DFT results

1. an N vacancy near the interface of SiO2 on Si3N4 (model 2), 6.3 Å into the amorphous Si3N4 from interface 2, at a site bonded to 3 Si: TASK (remark: one site in one model; shallow levels aren't counted; its rebonding leaves an atom further out short of a bond; the defect moves or rebonds away from this site) stable charge state q at EF = EV (amorphous Si₃N₄) 3 e, stable charge state with the Fermi level at the conduction band minimum of a-Si₃N₄ -3 e